At the r²SCAN on r²SCAN+rVV10 geometries level, a C atom (bonded to 3 H, and to 3 Ru of the surface) of intact adsorbed CH2 on (0001) surface of ruthenium with every fcc hollow occupied by one hydrogen atom (θ = 0.99 nm⁻²) (remark: a bond of the surface opens) shows a Bader charge on C in the ground state of -0.48 e, a Q$_{Bader}$ of C (final state, incl. core-hole charge) of -1.18 e and a number of electrons gained by the adsorbate on core-hole formation from Bader analysis, which overestimates the charge transfer of 0.65.
According to PBEsol + Landauer transport, the Re(hcp)/Ru(hcp) interface in the (0001)/(0001) orientation (bottom-up layer order, up to 1% applied strain, close-packed rows parallel) (remark: the same calculation in r2SCAN missed its lab check; an idealized interface; may not be converged) has an AR of 0.411 fΩ m², an electron reflection coefficient R (mean), bottom Re side incidence of 39.0 %, a 1 − T̄ for electrons incident from the upper Ru (T̄ = mean transmission probability) of 40.9 % and a G/A (Landauer) of 0.9718 ×10¹⁵ S/m².